First-principles data

We ran PBE0-D3(BJ)//ωB97X-D3(BJ) on the gas-phase DEA reaction HfHF3 + e⁻ → HfHF2 + F⁻ (remark: not checked against measurements) and found that its thermochemical threshold E_th(0 K) is 3.75 eV.